Calculated properties

Within r²SCAN, orthorhombic Ti6CoRh5 (Cmmm) is found to have a mean Bader charge (Ti) of 1.42 e, a mean Bader charge (Co) of -0.87 e and a mean Bader charge (Rh) of -1.53 e.

monoclinic K3Pm2DyS6 (C2/m) was studied in r2SCAN+rVV10, where its mean Bader basin volume (K) equals 20.8 Å³, its mean Bader basin volume (Pm) equals 18.4 Å³, its mean Bader basin volume (Dy) equals 15.9 Å³ and its mean Bader basin volume (S) equals 33.7 Å³.